DFT results

formula	symmetry	case	functional	remark	isotropic ⁶⁹Ga hyperfine coupling a [MHz]	axial ⁶⁹Ga hyperfine coupling b (A∥ = a + 2b) [MHz]
β-Ga2O3	C2/m	Mo on Ga's site, charge +1, spin 1, on the Ga site with 6 O at a mean 2.00 Å, about C1 symmetry, nucleus: Ga with 4 O at 1.83 to 1.85 Å, 3.38 Å from the atom with the most spin	HSE06	the isotropic part lacks core polarization	29.7	1.50
wurtzite GaN	P63mc	Fe on Ga's site next to Sn on Ga's site, charge +1, spin 5/2, about Cs symmetry, nucleus: Ga with 4 N at 1.92 to 1.97 Å, 3.23 Å from the atom with the most spin, mean of 2 alike	PBEsol on HSE06 geometries	the isotropic part lacks core polarization	11.2	1.33
zinc-blende GaAs	#216	pair made of silicon replacing arsenic and silicon replacing arsenic (Si(As)–Si(As)), charge -1, spin 1/2, about C2v symmetry, nucleus: Ga with 1 Si at 2.41 Å and 3 As at 2.46 to 2.49 Å, 2.41 Å from the atom with the most spin, mean of 2 alike	DD-PBE0 on HSE06 geometries	probably depends on the cell's size; the isotropic part lacks core polarization	46.7	12.5